Computed values

ScNiP (F-43m)
functional: r2SCAN
theoretical direct gap Eg,dir: 1.399 eV

monoclinic N3Nb2Ta (#11), ε_[001] = +1%, uniaxial
functional: PBE
theoretical band-gap energy: 0.0 eV